1. rock-salt FNa: DFT-LDA D_calc 3.06 g/cc; vs experimental value: density 2.79 g/cm³ (293 K)
2. MgNb5Zr3 [#107]: r²SCAN shear modulus 18 GPa, Young's modulus 50 GPa
3. α-Sr2CrO4 [I4/mmm]: r²SCAN+U+rVV10 net magnetization 0.00 T, energy of the lowest non-ferromagnetic order relative to the ferromagnetic state -61 meV per magnetic atom
4. Co2H6ScTi [#38]: r²SCAN E_f -0.40 eV per atom
5. CaO2 [Pnma]: DD-RSH-CAM calculated band gap 7.07 eV
6. Er2S5Zr [#62]: r²SCAN D_calc 6.09 g/cc, ΔE vs. competing phases 12 meV/atom
7. BrClO2Y2 [#160]: r²SCAN volume 20.7 Å³ per atom
8. BeCl5W [#12]: r²SCAN+U+rVV10 max. atomic moment 1.83 μ_B, net magnetization 0.00 T, energy of the lowest non-ferromagnetic order relative to the ferromagnetic state -122 meV per magnetic atom
9. CuInLa2S5 [#36]: GGA-PBE net magnetic moment μ 0.00 μB/atom
10. Mo3S3Tl [#176]: HSE E_f -0.66 eV per atom
11. Cs2O4Os [#38]: r²SCAN max. atomic moment 0.66 μ_B, net magnetization 0.00 T, energy of the lowest non-ferromagnetic order relative to the ferromagnetic state -59 meV per magnetic atom
12. A15 SbV3 [#223]: GGA-PBEsol E_f -0.26 eV per atom